First-principles data

We ran DFT (r2SCAN) on a Co interstitial in Cs₂K₂TeO₅ [P4₂/mnm, #136] and found that its relaxation volume Ω_rel of an interstitial cobalt atom is 44.2 Å^3 and its change in total cell magnetisation on addition of one cobalt atom is 3 μB.
When a Co interstitial in B20 nickel monosilicide [P2₁3, #198] is calculated with DFT (r2SCAN) (remark: with one Ni atom pushed out of its site), the relaxation volume Ω_rel of an interstitial cobalt atom is 14.7 Å^3.
We ran r²SCAN+rVV10 on interstitial Co in Zn2TeSe [P-4m2] and found that its relaxation volume Ω_rel of an interstitial cobalt atom is 9.0 Å^3 and its change in total cell magnetisation on addition of one cobalt atom is 2.04 μB.
We ran DFT (r2SCAN) on a Co interstitial in CuAg [P4/nmm, #129] (remark: with one Cu atom pushed out of its site) and found that its relaxation volume Ω_rel of an interstitial cobalt atom is 27.4 Å^3.